{"formula": "cubic CsRbCdNiF₆", "sg": "F4̄3m, cubic", "xc": "hybrid DFT (HSE06)", "remark": "not the ground state", "bulk modulus B [GPa]": 68}
{"formula": "trigonal CsKCd₂P₂ (112̄0) surface", "sg": "P3̄m1, trigonal", "case": "6.6 Å thick layer", "xc": "DFT (PBEsol)", "specific surface energy [J/m2]": 0.5}